Calculations on a neutral vacant Se site (next to 4 Pb and 2 Sn) in orthorhombic Pb3SnSe3Te in #38 (32-site supercell, all Δμ = 0 relative to the elemental phases) with PET-OMat-S (machine-learned potential) yield a formation energy E_f of 2.02 eV.

Calculations on a neutral vacant Ti site in trigonal TiSnS2Se2 in #164 (54-site supercell, all Δμ = 0 relative to the elemental phases) with HSE06+D3(BJ) (remark: doubtful: it includes the strain energy of another functional's geometry) yield a formation energy E_f of 8.80 eV.

Calculations on a neutral H interstitial in Ba2Pt3PdZn4 in P-4m2 (30-atom cell, from the pure elements) with DFT-HSE06 (remark: doubtful: it includes the strain energy of another functional's geometry) yield a formation energy E_f of 0.25 eV.

Calculations on a neutral Nb antisite on the Te site (site 4 of 8) in trigonal niobium tungsten molybdenum telluride NbW2MoTe8 in #156 (36-site supercell, all Δμ = 0 relative to the elemental phases) with rVV10 yield a formation energy E_f of 2.79 eV.

With DFT-HSE06, we obtain for a neutral Zn antisite on the Mg site in cubic intermetallic MgHfCuZn in #216 (32-site supercell, all Δμ = 0 relative to the elemental phases) (remark: doubtful: it includes the strain energy of another functional's geometry) a formation energy E_f of -0.02 eV.

With OFR2, we obtain for a neutral interstitial H atom in hexagonal intermetallic ScCu3Ga2 in #194 (36-site supercell, all Δμ = 0 relative to the elemental phases) (remark: doubtful: it includes the strain energy of another functional's geometry) a formation energy E_f of -0.29 eV.

With PET-OMat-S+D3(BJ) (machine-learned potential), we obtain for a neutral vacant Ga site (next to 1 As and 3 P) in triclinic ordered In0.75Ga0.25P0.375As0.625 in #1 (32-site supercell, all Δμ = 0 relative to the elemental phases) a formation energy E_f of 3.64 eV.

Calculations on a neutral vacant Sr site (5-fold site) in orthorhombic intermetallic Sr5Sn3 in #69 (in the tin-rich limit, using a cell of 32 atoms) with BEEF-vdW (remark: doubtful: it includes the strain energy of another functional's geometry) yield a formation energy E_f of 1.16 eV.

With r2SCAN+D3(BJ)-ATM, we obtain for a neutral Ti vacancy in TiAgAl2 in I-4m2 (36-atom cell, from the pure elements) a formation energy E_f of 1.59 eV.

With r2SCAN+D3(BJ)-ATM+SOC, we obtain for a neutral Ru vacancy (next to 3 Mo, 8 Ru and 1 W) in WMo3Ru12 in P-6m2 (48-atom cell, from the pure elements) (remark: doubtful: it includes the strain energy of another functional's geometry) a formation energy E_f of 2.88 eV.

Calculations on a neutral vacant N site (next to 4 Ga) in trigonal Ga3BN2P2 in #156 (32-site supercell, all Δμ = 0 relative to the elemental phases) with DFT (LDA) (remark: doubtful: it includes the strain energy of another functional's geometry) yield a formation energy E_f of 2.60 eV.

Calculations on a neutral Te antisite on the Mo site (next to 4 S and 2 Te) in monoclinic ordered MoSSe0.25Te0.75 in #8 (24-site supercell, all Δμ = 0 relative to the elemental phases) with rev-vdW-DF2 yield a formation energy E_f of 4.85 eV.

Calculations on a neutral Pt vacancy in PtCu2Al in I-4m2 (32-atom cell, from the pure elements) with DFT-r2SCAN yield a formation energy E_f of 2.47 eV.

With MACE-MPA-0 (machine-learned potential), we obtain for a neutral Ag antisite on the Pt site (site 4 of 4) in tetragonal intermetallic Y2Pt9Ag in #123 (24-site supercell, all Δμ = 0 relative to the elemental phases) a formation energy E_f of 0.15 eV.

With AM05, we obtain for a neutral vacant Se site (site 4 of 4) in tetragonal Pb7SSe4Te2 in #107 (28-site supercell, all Δμ = 0 relative to the elemental phases) (remark: doubtful: it includes the strain energy of another functional's geometry) a formation energy E_f of 1.91 eV.

With DFT-r2SCAN, we obtain for a neutral C antisite on the N site (site 4 of 5) in monoclinic Hf5TiCN5 in #6 (24-site supercell, all Δμ = 0 relative to the elemental phases) a formation energy E_f of 1.18 eV.

Calculations on a neutral vacant C site (site 2 of 3) in trigonal CrHfCN in #156 (48-site supercell, all Δμ = 0 relative to the elemental phases) with PET-OMat-S (machine-learned potential) yield a formation energy E_f of 1.19 eV.

With DFT-PBEsol, we obtain for a neutral vacant As site in rhombohedral YZnAsO in #166 (32-site supercell, all Δμ = 0 relative to the elemental phases) (remark: doubtful) a formation energy E_f of 2.28 eV.

Calculations on a neutral Nb antisite on the Zr site in hexagonal zirconium niobium nitride ZrNb2N3 in #187 (48-site supercell, all Δμ = 0 relative to the elemental phases) with optB88-vdW (remark: doubtful: it includes the strain energy of another functional's geometry) yield a formation energy E_f of 1.07 eV.

With DFT-PBEsol, we obtain for a neutral vanadium antisite on the Al site in tetragonal intermetallic V3W2Al in #123 (24-site supercell, all Δμ = 0 relative to the elemental phases) a formation energy E_f of 0.61 eV.

With PET-OMat-S (machine-learned potential), we obtain for a neutral Te self-interstitial in orthorhombic magnesium cadmium zinc telluride MgCdZn4Te6 in #25 (24-site supercell, all Δμ = 0 relative to the elemental phases) a formation energy E_f of 1.90 eV.

With DFT-r2SCAN, we obtain for a neutral interstitial H atom in cubic intermetallic HfRh2Zn in #225 (32-site supercell, all Δμ = 0 relative to the elemental phases) a formation energy E_f of 0.63 eV.

With DFT-HSE06, we obtain for a neutral Pd vacancy (next to 2 Nb, 8 Pd and 2 Zn) in NbPd6Zn in P4/mmm (32-atom cell, from the pure elements) (remark: doubtful: it includes the strain energy of another functional's geometry) a formation energy E_f of 2.07 eV.

Calculations on a neutral vacant Ga site (site 4 of 6) in triclinic indium gallium antimonide InGa6Sb7 in #1 (28-site supercell, all Δμ = 0 relative to the elemental phases) with DFT-r2SCAN yield a formation energy E_f of 2.43 eV.

Calculations on a neutral vacant Ge site (next to 1 Ge and 4 Ru) in tetragonal calcium ruthenium cobalt germanide Ca2Ru3CoGe4 in #115 (30-site supercell, all Δμ = 0 relative to the elemental phases) with DFT-PBEsol yield a formation energy E_f of 3.30 eV.

Calculations on a neutral vacant vanadium site in monoclinic PdV2S2Se4 in #12 (27-site supercell, all Δμ = 0 relative to the elemental phases) with PET-OMat-S (machine-learned potential) (remark: doubtful: it includes the strain energy of another functional's geometry) yield a formation energy E_f of 4.16 eV.

With DFT-HSE06, we obtain for a neutral S vacancy (next to 1 Pb and 5 Sn) in PbSn4S5 in I4 (30-atom cell, from the pure elements) (remark: doubtful: it includes the strain energy of another functional's geometry) a formation energy E_f of 1.60 eV.

Calculations on a neutral vacant S site in braggite (PdPt3S4) (32-site supercell, all Δμ = 0 relative to the elemental phases) with MACE-MPA-0 (machine-learned potential) yield a formation energy E_f of 2.93 eV.

Calculations on a neutral vacant Hf site (7-fold site) in rhombohedral hafnium telluride Hf2Te3 in #148 (in the tellurium-rich limit, using a cell of 30 atoms) with DFT-HSE06 (remark: doubtful: it includes the strain energy of another functional's geometry) yield a formation energy E_f of -1.13 eV.

Calculations on a neutral vacant K site (site 1 of 2) in trigonal potassium niobium bismuth oxide K3Nb2BiO9 in #164 (30-site supercell, all Δμ = 0 relative to the elemental phases) with DFT-PBEsol (remark: doubtful) yield a formation energy E_f of 4.62 eV.

With DFT-PBEsol, we obtain for a neutral Ga antisite on the Sc site in orthorhombic ordered Sc0.4In0.4Ga0.2N in #71 (30-site supercell, all Δμ = 0 relative to the elemental phases) a formation energy E_f of 3.73 eV.

With DFT (LDA), we obtain for a neutral vacant S site (site 1 of 4) in trigonal TiMo3S4Se4 in #156 (36-site supercell, all Δμ = 0 relative to the elemental phases) (remark: doubtful: it includes the strain energy of another functional's geometry) a formation energy E_f of 3.59 eV.